{"compound": "an O dangling bond (backed by two Hf) with added H near the interface of amorphous HfO2 on monolayer WS2", "system": "1.2 Å into the amorphous HfO2 from interface 2", "method": "HISS", "remark": "one site in one model; a lower structure may be missing; not checked against measurements", "binding energy (positive if bound) relative to a free H atom (charge 0 before and after) [eV]": 5.23, "binding energy (positive if bound) relative to a free H atom (Fermi level at mid-gap of monolayer WS2) [eV]": 3.98, "binding energy (positive if bound) relative to a free H atom (Fermi level at the CBM of monolayer WS2) [eV]": 2.90}
{"compound": "interfacial As dangling bond backed by two Ga and one Al, with H added, in Al2O3 on As-terminated GaAs(001)", "system": "within GaAs at 1.0 Å from interface 2, formed by Al2O3 and the lower GaAs(001) surface terminated by arsenic", "method": "HSE06", "remark": "one site in one model; a lower structure may be missing; a nearby site is lower; a lower state of another sort isn't counted; not checked against measurements", "binding energy (positive if bound) relative to a free H atom (charge +1 before and after) [eV]": 0.85}
{"compound": "V_O with added H near the a-Al2O3/a-SiO2 interface", "system": "1.2 angstroms inside the Al2O3 (amorphous) from interface 2", "method": "HSE06", "remark": "one site in one model; a lower structure may be missing; not checked against measurements", "binding energy (positive if bound) relative to a free H atom (Fermi level at mid-gap of amorphous Al2O3) [eV]": 2.56}
{"compound": "SiO2 on Si0.5Ge0.5(001) with the in-plane lattice parameter of the Si0.5Ge0.5 fixed to that of Si", "system": "Si dangling bond (backed by two Si and one Ge, a model of the Pb1 centre) with added H near the interface, Si0.5Ge0.5 side of interface 1, d = 1.0 Å", "method": "r2SCAN", "remark": "one site in one model; a lower structure may be missing; the same calculation in HSE06 missed its lab check", "binding energy (positive if bound) relative to a free H atom (charge 0 before and after) [eV]": 3.33, "binding energy (positive if bound) relative to a free H atom (Fermi level at the VBM of Si0.5Ge0.5) [eV]": 3.33, "binding energy (positive if bound) relative to a free H atom (Fermi level at mid-gap of Si0.5Ge0.5) [eV]": 3.33, "binding energy (positive if bound) relative to a free H atom (Fermi level at the CBM of Si0.5Ge0.5) [eV]": 3.22}
{"compound": "dangling bond on oxygen bridging two aluminum atoms, with hydrogen introduced, near the interface of an amorphous Al2O3 film on a single layer of MoS2", "system": "1.3 angstroms inside the Al2O3 (amorphous) from interface 1", "method": "HISS", "remark": "one site in one model; the defect moves or rebonds away from this site; a lower structure may be missing; not checked against measurements", "binding energy (positive if bound) relative to a free H atom (Fermi level at mid-gap of monolayer MoS2) [eV]": 4.56, "binding energy (positive if bound) relative to a free H atom (Fermi level at the CBM of monolayer MoS2) [eV]": 3.49}
{"compound": "N dangling bond back-bonded to two Si with H added, near the interface of Si3N4 with the polar faces of GaN", "system": "2.5 Å into amorphous Si3N4 from interface 2 (N face, (000-1), of GaN)", "method": "HISS", "remark": "one site in one model; a lower structure may be missing; not checked against measurements", "binding energy (positive if bound) relative to a free H atom (Fermi level at mid-gap of GaN) [eV]": 4.10, "binding energy (positive if bound) relative to a free H atom (Fermi level at the CBM of GaN) [eV]": 2.59}
{"compound": "V_O with added H near the a-La2O3/a-SiO2 interface", "system": "1.8 angstroms inside the La2O3 (amorphous) from interface 1", "method": "HSE06", "remark": "one site in one model; a lower electronic state wasn't relaxed; not checked against measurements", "binding energy (positive if bound) relative to a free H atom (Fermi level at the CBM of amorphous La2O3) [eV]": 3.90}
{"compound": "Cu on Si's site with added H near the interface of SiO2 on Si(001)", "system": "3.6 Å into the Si from interface 1", "method": "r2SCAN", "remark": "one site in one model; not checked against measurements", "binding energy (positive if bound) relative to a free H atom (charge 0 before and after) [eV]": 2.82, "binding energy (positive if bound) relative to a free H atom (charge -1 before and after) [eV]": 2.50, "binding energy (positive if bound) relative to a free H atom (charge -2 before and after) [eV]": 2.56, "binding energy (positive if bound) relative to a free H atom (Fermi level at the VBM of Si) [eV]": 2.82, "binding energy (positive if bound) relative to a free H atom (Fermi level at mid-gap of Si) [eV]": 2.59, "binding energy (positive if bound) relative to a free H atom (Fermi level at the CBM of Si) [eV]": 2.50}
{"compound": "near-interface N_O plus H in an a-HfO2/a-InGaZn4O7 stack", "system": "2.7 angstroms inside the InGaZn4O7 (amorphous) from interface 1", "method": "HSE06", "remark": "one site in one model; includes a wider rearrangement of the stack; an unsure charge correction; its depth differs with its charge; the passivant doesn't stay bonded at the defect; not checked against measurements", "binding energy (positive if bound) relative to a free H atom (charge +5 before and after) [eV]": 4.39, "binding energy (positive if bound) relative to a free H atom (charge +4 before and after) [eV]": 3.96, "binding energy (positive if bound) relative to a free H atom (charge +3 before and after) [eV]": 2.13}
{"compound": "C on O's site with added H near the interface of amorphous SiO2 on amorphous InGaZnO4 (model 2)", "system": "1.7 Å into the amorphous SiO2 from interface 1", "method": "HSE06", "remark": "one site in one model; includes a wider rearrangement of the stack; an unsure charge correction; the passivant doesn't stay bonded at the defect; not checked against measurements", "binding energy (positive if bound) relative to a free H atom (charge +4 before and after) [eV]": 2.75, "binding energy (positive if bound) relative to a free H atom (charge +3 before and after) [eV]": 2.73}
{"compound": "Ge dangling bond with three O back-bonds plus an added H atom near the interface between GeO2 and Ge(111)", "system": "5.9 angstroms inside the GeO2 (amorphous) from interface 2", "method": "r2SCAN", "remark": "one site in one model; a lower structure may be missing; not checked against measurements", "binding energy (positive if bound) relative to a free H atom (charge 0 before and after) [eV]": 3.62, "binding energy (positive if bound) relative to a free H atom (Fermi level at the CBM of Ge) [eV]": 3.58}
{"compound": "As on Si's site with added H near the interface of SiO2 on Si0.75Ge0.25(001) strained to Si", "system": "Si0.75Ge0.25 side of interface 1, d = 3.5 Å", "method": "HISS", "remark": "one site in one model; not checked against measurements", "binding energy (positive if bound) relative to a free H atom (charge +1 before and after) [eV]": 0.70, "binding energy (positive if bound) relative to a free H atom (Fermi level at the VBM of Si0.75Ge0.25) [eV]": 0.70}
{"compound": "P on Si's site with added H near the interface of nitrided SiO2 on the polar faces of 4H-SiC", "system": "Si-face 4H-SiC(0001)/nitrided SiO2 interface 1, 0.7 Å on the 4H-SiC side", "method": "HISS", "remark": "one site in one model; not checked against measurements", "binding energy (positive if bound) relative to a free H atom (Fermi level at the VBM of 4H-SiC) [eV]": 3.52, "binding energy (positive if bound) relative to a free H atom (Fermi level at mid-gap of 4H-SiC) [eV]": 2.65, "binding energy (positive if bound) relative to a free H atom (Fermi level at the CBM of 4H-SiC) [eV]": 4.49}
{"compound": "C on O's site with added H near the interface of amorphous Al2O3 on β-Ga2O3(-201)", "system": "0.8 Å inside β-phase Ga2O3 from interface #1", "method": "r2SCAN", "remark": "one site in one model; not checked against measurements", "binding energy (positive if bound) relative to a free H atom (charge 0 before and after) [eV]": 2.59, "binding energy (positive if bound) relative to a free H atom (charge -1 before and after) [eV]": 3.59, "binding energy (positive if bound) relative to a free H atom (Fermi level at the CBM of β-Ga2O3) [eV]": 3.59}
{"compound": "S on N's site with added H near the interface of Al2O3 on GaN(0001)", "system": "at a depth of 4.1 Å in GaN, measured from interface 1 between its Ga face (0001) and Al2O3", "method": "HISS", "remark": "one site in one model; its depth differs with its charge; not checked against measurements", "binding energy (positive if bound) relative to a free H atom (Fermi level at the VBM of GaN) [eV]": 4.03, "binding energy (positive if bound) relative to a free H atom (Fermi level at mid-gap of GaN) [eV]": 2.00}
{"compound": "P on Si's site with added H near the interface of HfO2/SiO2 on Si0.75Ge0.25(001) strained to Si", "system": "7.3 Å into the Si0.75Ge0.25 from interface 1, the upper (001) face of Si0.75Ge0.25 against SiO2", "method": "HISS", "remark": "one site in one model; the passivant doesn't stay bonded at the defect; its depth differs with its charge; not checked against measurements", "binding energy (positive if bound) relative to a free H atom (Fermi level at mid-gap of Si0.75Ge0.25) [eV]": 0.97, "binding energy (positive if bound) relative to a free H atom (Fermi level at the CBM of Si0.75Ge0.25) [eV]": 1.56}
{"compound": "N vacancy plus H close to the interface between Al2O3 and the (0001) face of Al0.25Ga0.75N", "system": "at a depth of 1.5 Å in Al0.25Ga0.75N, measured from interface 1 between its Ga face (0001) and Al2O3", "method": "HSE06", "remark": "one site in one model; includes a wider rearrangement of the stack; its depth differs with its charge; not checked against measurements", "binding energy (positive if bound) relative to a free H atom (charge -1 before and after) [eV]": 2.15, "binding energy (positive if bound) relative to a free H atom (charge -2 before and after) [eV]": 2.79}
{"compound": "H-decorated Si dangling-bond defect (two Si-Si back bonds, one Si-O back bond) close to the Si(001)-HfSiO4 interface", "system": "d = 0.6 Å into Si, interface 2: lower Si(001)/HfSiO4", "method": "r2SCAN", "remark": "one site in one model; a lower structure may be missing; the same calculation in HSE06 missed its lab check", "binding energy (positive if bound) relative to a free H atom (charge 0 before and after) [eV]": 3.51, "binding energy (positive if bound) relative to a free H atom (Fermi level at the VBM of Si) [eV]": 3.42, "binding energy (positive if bound) relative to a free H atom (Fermi level at mid-gap of Si) [eV]": 3.51, "binding energy (positive if bound) relative to a free H atom (Fermi level at the CBM of Si) [eV]": 3.51}
{"compound": "Ga vacancy decorated with H near the Al2O3 on As-terminated In0.5Ga0.5As(001) interface", "system": "top interface Al2O3/In0.5Ga0.5As(001) with As termination, no. 1, 5.4 Å on the In0.5Ga0.5As side", "method": "r2SCAN", "remark": "one site in one model; not checked against measurements", "binding energy (positive if bound) relative to a free H atom (charge -1 before and after) [eV]": 2.84, "binding energy (positive if bound) relative to a free H atom (charge -2 before and after) [eV]": 3.02}
{"compound": "near-interface N_O plus H in an a-Al2O3/a-InGa3Zn2O8 stack", "system": "0.2 angstroms inside the InGa3Zn2O8 (amorphous) from interface 1", "method": "r2SCAN", "remark": "one site in one model; includes a wider rearrangement of the stack; an unsure charge correction; the passivant doesn't stay bonded at the defect; not checked against measurements", "binding energy (positive if bound) relative to a free H atom (charge +4 before and after) [eV]": 3.98}
{"compound": "B on Si's site with added H near the interface of pseudomorphic Si0.75Ge0.25 on Si(001)", "system": "at a depth of 0.7 Å in the Si from interface 1", "method": "HISS", "remark": "one site in one model; the passivant doesn't stay bonded at the defect; not checked against measurements", "binding energy (positive if bound) relative to a free H atom (charge -1 before and after) [eV]": 0.20}
{"compound": "near-interface C_O plus H in an a-Al2O3/a-InGaZn4O7 stack", "system": "0.3 angstroms inside the Al2O3 (amorphous) from interface 1", "method": "HSE06", "remark": "one site in one model; includes a wider rearrangement of the stack; its depth differs with its charge; the passivant doesn't stay bonded at the defect; an unsure charge correction; not checked against measurements", "binding energy (positive if bound) relative to a free H atom (charge +6 before and after) [eV]": 2.22}
{"compound": "C on O's site with added H near the interface of amorphous HfO2 on amorphous In2O3", "system": "6.4 Å into the amorphous In2O3 from interface 1", "method": "r2SCAN", "remark": "one site in one model; includes a wider rearrangement of the stack; an unsure charge correction; its depth differs with its charge; not checked against measurements", "binding energy (positive if bound) relative to a free H atom (Fermi level at the VBM of amorphous In2O3) [eV]": 4.81, "binding energy (positive if bound) relative to a free H atom (Fermi level at mid-gap of amorphous In2O3) [eV]": 4.25, "binding energy (positive if bound) relative to a free H atom (Fermi level at the CBM of amorphous In2O3) [eV]": 3.68}
{"compound": "O on N's site with added H near the interface of Si3N4 on the polar faces of Al0.25Ga0.75N", "system": "site in Al0.25Ga0.75N, distance to interface 1 = 4.1 Å, Al0.25Ga0.75N(0001) metal face next to Si3N4", "method": "r2SCAN", "remark": "one site in one model; the passivant doesn't stay bonded at the defect; not checked against measurements", "binding energy (positive if bound) relative to a free H atom (Fermi level at the CBM of Al0.25Ga0.75N) [eV]": 1.99}